Computed values

* YNiSn3 in I4mm: r²SCAN electric field gradient (EFG) Vzz at yttrium nuclei -1.33 ×10²¹ V/m², Y-site field-gradient asymmetry parameter 0.00, electric field gradient (EFG) Vzz at nickel nuclei -2.11 ×10²¹ V/m², Ni-site field-gradient asymmetry parameter 0.00, size of the Ni NMR quadrupolar coupling CQ 8.27 MHz, Ni NQR frequency ν_NQR (highest line) 4.14 MHz
* NaPbCl3 in Cmcm: HSE theoretical band gap Eg 4.24 eV